DFT results

When P at the fcc Cu Σ19(331)[1-10] symmetric tilt grain boundary (solute on the Cu site 0.9 Å away from the interface plane, boundary area of 1.11 nm² per solute atom) is calculated with DFT-r2SCAN (remark: this method missed its lab check), the segregation energy ΔE_seg from a bulk Cu substitutional site (negative if bound) is -0.53 eV.